DFT results

The band of the Si-Si stretch of SiH2 bonded to two Si (mixed with the Si-Si stretch of SiH3 bonded to Si; one mode per cell) at the reacting site after the step Si2H6(g) → Si2H5* + H* (at the two atoms of one dimer (bare Si and bare Si)) on clean Si0.5Ge0.5(001)-2×1 (2.5 nm² supercell) was studied in r2SCAN+rVV10 (remark: the product may have lower forms), where its average length of the stretching bonds equals 2.335 angstrom, its Cartesian force constant of the bonded pair projected onto the bond axis equals 8.9 eV/Å² and its share of the assigned vibration in the band equals 52 %.

The band of the symmetric C-H stretch of CH2 bonded to C and Ru (2 modes per cell) at the reacting site after the step Ru(dmbd)(CO)3 → Ru(dmbd)(CO)2* + CO (dmbd = 2,3-dimethylbutadiene) on β-Si3N4(0001) with 6.0 NH2 and 6.0 NH per nm² (1.5 nm² cell) was studied in PBEsol (remark: the product may have lower forms), where its average length of the stretching bonds equals 1.097 angstrom.

The band of the O-H stretch of OH bonded to Si (the lower in wavenumber of 2 such; one mode per cell) at the reacting site after the step O-SiMe3* + Si2Cl6 → O-Si(SiCl3)Cl2* + SiMe3Cl (earlier: SiMe3(NMe2) binds at O-H and loses NMe2 as HNMe2; SiCl3 = trichlorosilyl) on hydroxylated α-cristobalite SiO2(101) (single silanols, 4.9 OH/nm²) (1.6 nm² supercell) was studied in rev-vdW-DF2 (remark: the product may have lower forms), where its average length of the stretching bonds equals 0.975 angstrom.

The band of the symmetric Si-C stretch of CH3 bonded to Ru and Si (one mode per cell) at the reacting site before the step Cl* + SiMe3* → SiMe3Cl (earlier: SiMe3Cl dissociates at its bond to Cl) on bare Ru(0001) (1.0 nm² cell) was studied in rev-vdW-DF2, where its average length of the stretching bonds equals 1.933 angstrom.

Within r2SCAN+rVV10, the band of the Al-O stretch of OH bonded to two Al (3 modes per cell) at the reacting site after the step O-H* + HfI4 → O-HfI3* + HI on OH-terminated α-Al2O3(0001) with 15.3 bridging OH nm⁻² (1.4 nm² supercell) (remark: the product may have lower forms) is found to have an average length of the stretching bonds of 1.806 angstrom and a Cartesian force constant of the bonded pair projected onto the bond axis of 11.6 eV/Å².

The band of the O-C stretch of CH3 bonded to O (the lower in wavenumber of 2 such; one mode per cell) at the reacting site after the step Si-H* + Hf(OMe)4 → Si-Hf(OMe)3* + MeOH on (2×1)-reconstructed Si(100) surface with each dimer atom capped by a single H (1.2 nm² supercell) was studied in r2SCAN+rVV10 (remark: the product may have lower forms), where its average length of the stretching bonds equals 1.399 angstrom, its Cartesian force constant of the bonded pair projected onto the bond axis equals 22.6 eV/Å² and its share of the assigned vibration in the band equals 69 %.

Within rev-vdW-DF2, the band of the C-H stretch of CH3 bonded to two Mo and Pt (the highest in wavenumber of 3 such; one mode per cell) at the reacting site after the step Pt(MeCp)Me3 → Pt(MeCp)Me2* + Me* on bare Mo(110) surface (1.1 nm² supercell) (remark: other bonds also changed, which the equation doesn't show; the product may have lower forms) is found to have an average length of the stretching bonds of 1.105 angstrom.

Within r2SCAN+rVV10, the band of the antisymmetric Si-H stretch of SiH2 bonded to two O (one mode per cell) at the reacting site after the step O-SiH2(NEt2)* + H2O → O-SiH2(OH)* + HNEt2 (earlier: SiH2(NEt2)2 binds at O-H and loses NEt2 as HNEt2) on InGaZnO4 (amorphous, surface OH: 6.9 nm⁻²) (1.2 nm² supercell) (remark: one small patch, and a learned potential made the glass; the product may have lower forms) is found to have an average length of the stretching bonds of 1.498 angstrom and a Cartesian force constant of the bonded pair projected onto the bond axis of 14.6 eV/Å².